First-principles data

We ran r2SCAN+U shifted to the HSE06 gap on MgV4O9 [P4/n] and found that its long-wavelength limit of the optical refractive index n_∞ is 2.02, its optical dielectric constant is 4.10, its index of refraction n for 589 nm light is 2.07, its optical anisotropy Δn in the long-wavelength limit is 0.276, its refractive-index anisotropy at 589 nm is 0.290 and its Abbe value is 30.
When BaGa2HfCl8 [P2/m] is calculated with r2SCAN+rVV10 shifted to the HSE06 gap, the long-wavelength limit of the optical refractive index n_∞ is 1.93, the optical dielectric constant is 3.72, the index of refraction n for 589 nm light is 2.00, the optical anisotropy Δn in the long-wavelength limit is 0.131, the refractive-index anisotropy at 589 nm is 0.175 and the Abbe value is 17.
When ilmenite sodium metaniobate is calculated with r2SCAN shifted to the HSE06 gap, the long-wavelength limit of the optical refractive index n_∞ is 1.96, the optical dielectric constant is 3.86, the index of refraction n for 589 nm light is 2.01, the optical anisotropy Δn in the long-wavelength limit is 0.200, the refractive-index anisotropy at 589 nm is 0.220 and the Abbe value is 32.
We ran r2SCAN shifted to the HSE06 gap on Ca2IrH5 [I4mm] and found that its long-wavelength limit of the optical refractive index n_∞ is 2.38, its optical dielectric constant is 5.66, its index of refraction n for 589 nm light is 2.63, its optical anisotropy Δn in the long-wavelength limit is 0.355, its refractive-index anisotropy at 589 nm is 0.232 and its direct absorption edge (α = 1 μm⁻¹) is 1.60 eV.
We ran r2SCAN shifted to the HSE06 gap + spin-orbit coupling on Cs3BiU2S9 [P-3m1] and found that its long-wavelength limit of the optical refractive index n_∞ is 3.20, its optical dielectric constant is 10.2, its index of refraction n for 589 nm light is 3.18, its optical anisotropy Δn in the long-wavelength limit is 0.130, its refractive-index anisotropy at 589 nm is 0.306 and its direct absorption edge (α = 1 μm⁻¹) is 0.94 eV.
When CsPb3Cl7 [C2/m] is calculated with r2SCAN+rVV10 shifted to the HSE06 gap, the long-wavelength limit of the optical refractive index n_∞ is 2.04, the optical dielectric constant is 4.14, the index of refraction n for 589 nm light is 2.11, the optical anisotropy Δn in the long-wavelength limit is 0.075, the refractive-index anisotropy at 589 nm is 0.094 and the Abbe value is 20.
We ran r2SCAN shifted to the HSE06 gap on Ca3B2N4 [C2/m] and found that its long-wavelength limit of the optical refractive index n_∞ is 2.01, its optical dielectric constant is 4.04, its index of refraction n for 589 nm light is 2.07, its optical anisotropy Δn in the long-wavelength limit is 0.336, its refractive-index anisotropy at 589 nm is 0.378 and its Abbe value is 24.
When Cs2HgPu3O12 [C2/m] is calculated with r2SCAN shifted to the HSE06 gap, the long-wavelength limit of the optical refractive index n_∞ is 2.20, the optical dielectric constant is 4.82, the index of refraction n for 589 nm light is 2.36, the optical anisotropy Δn in the long-wavelength limit is 0.061, the refractive-index anisotropy at 589 nm is 0.116 and the direct absorption edge (α = 1 μm⁻¹) is 2.62 eV.